We ran PET-OMAD-S (machine-learned potential) on LaYGaIn (space group #216) and found that its lowest ω_opt(Γ) (< 0 if imaginary) is 115.3 1/cm.
When LiAg₃HfSe₄ (space group #215) is calculated with DFT (r2SCAN), the lowest ω_opt(Γ) (< 0 if imaginary) is 30.03 1/cm, the average ε∞ is 5.444, the zero-frequency electronic refractive index (directional average) is 2.333 and the double refraction (ne − no) is 0.000.